Calculated properties

Task: estimate the r2SCAN result for Fe2Ga3Ge (space group Fd-3m).
Answer: net magnetic moment μ 0.00 μ_B/atom

Task: estimate the r2SCAN+rVV10 result for Co1 V3 (space group Pm-3n).
Answer: net magnetic moment μ 0.00 μ_B/atom

Task: estimate the r2SCAN result for La2Ni4ZnSi3 (space group P4mm) (remark: the magnetic order is undecided).
Answer: net magnetic moment μ 0.09 μ_B/atom

Task: estimate the r2SCAN+rVV10 result for Mg1 Nd5 (space group R32) (remark: 4f moments left out).
Answer: net magnetic moment μ 0.00 μ_B/atom

Task: estimate the r2SCAN result for cubic Laves phase YRh2.
Answer: net magnetic moment μ 0.00 μ_B/atom

Q: What does HSE06+D3 give for YInSe3 (space group Cmc21)?
A: The net magnetic moment μ is 0.00 μ_B/atom.

Task: estimate the r2SCAN+rVV10 result for Ca2PbSnTe4 (space group P4/mmm).
Answer: net magnetic moment μ 0.00 μ_B/atom

Task: estimate the r2SCAN+rVV10 result for Ni2Se3 (space group P-31c).
Answer: net magnetic moment μ 0.06 μ_B/atom

Task: estimate the r2SCAN+rVV10 result for Ga1 O4 V1 (space group I-4).
Answer: net magnetic moment μ 0.00 μ_B/atom

Q: What does r2SCAN+rVV10 give for ordered Sr0.5Ca0.5O2 (space group P4/mmm)?
A: The net magnetic moment μ is 0.00 μ_B/atom.

Q: What does r2SCAN give for Al1 Re4 Ti5 (space group P4/mmm)?
A: The net magnetic moment μ is 0.00 μ_B/atom.

Task: estimate the optB86b-vdW result for orthorhombic CaH2.
Answer: net magnetic moment μ 0.00 μ_B/atom